First-principles data

Q: What does r2SCAN meta-GGA give for AgPd2Sn8 (space group C2/m)?
A: The C_abs/V of a small sphere in water (400–700 nm) is 11 μm²/μm³ and the C_abs/V of a small sphere in water (700–1350 nm) is 2.8 μm²/μm³.

Q: What does r2SCAN meta-GGA give for Ga3InPd4 (space group R3)?
A: The C_abs/V of a small sphere in water (400–700 nm) is 15 μm²/μm³ and the C_abs/V of a small sphere in water (700–1350 nm) is 5.7 μm²/μm³.

Q: What does r2SCAN+rVV10 give for AuBaPtSb2 (space group P21/m)?
A: The C_abs/V of a small sphere in water (400–700 nm) is 19 μm²/μm³ and the C_abs/V of a small sphere in water (700–1350 nm) is 8.5 μm²/μm³.

Task: estimate the r2SCAN meta-GGA result for Ba2Ga2Zn (space group C2/m).
Answer: C_abs/V of a small sphere in water (400–700 nm) 15 μm²/μm³ and C_abs/V of a small sphere in water (700–1350 nm) 6.6 μm²/μm³

Task: estimate the r2SCAN meta-GGA result for Ba2Cu3As4 (space group Ibam).
Answer: C_abs/V of a small sphere in water (400–700 nm) 12 μm²/μm³ and C_abs/V of a small sphere in water (700–1350 nm) 5.3 μm²/μm³

Q: What does r2SCAN meta-GGA give for La2ScIn (space group I4/mmm)?
A: The C_abs/V of a small sphere in water (400–700 nm) is 15 μm²/μm³ and the C_abs/V of a small sphere in water (700–1350 nm) is 4.5 μm²/μm³.

Q: What does r2SCAN meta-GGA give for Ti2Pt2Cu (space group P4/mbm)?
A: The C_abs/V of a small sphere in water (400–700 nm) is 14 μm²/μm³ and the C_abs/V of a small sphere in water (700–1350 nm) is 4.8 μm²/μm³.

Task: estimate the r2SCAN meta-GGA result for Co2Si7Y3 (space group Cmmm).
Answer: C_abs/V of a small sphere in water (400–700 nm) 12 μm²/μm³ and C_abs/V of a small sphere in water (700–1350 nm) 5.7 μm²/μm³

Q: What does r2SCAN meta-GGA give for Ge3La2MgNi4 (space group P-4m2)?
A: The C_abs/V of a small sphere in water (400–700 nm) is 21 μm²/μm³ and the C_abs/V of a small sphere in water (700–1350 nm) is 7.2 μm²/μm³.

Q: What does r2SCAN meta-GGA give for Hf4Zn5Zr (space group P4/mmm)?
A: The C_abs/V of a small sphere in water (400–700 nm) is 13 μm²/μm³ and the C_abs/V of a small sphere in water (700–1350 nm) is 4.0 μm²/μm³.

Task: estimate the r2SCAN meta-GGA result for Sr2Rh2Cu15 (space group R-3m).
Answer: C_abs/V of a small sphere in water (400–700 nm) 18 μm²/μm³ and C_abs/V of a small sphere in water (700–1350 nm) 4.7 μm²/μm³

Task: estimate the r2SCAN meta-GGA result for MoNi4Rh (space group F-43m).
Answer: C_abs/V of a small sphere in water (400–700 nm) 9.7 μm²/μm³ and C_abs/V of a small sphere in water (700–1350 nm) 2.1 μm²/μm³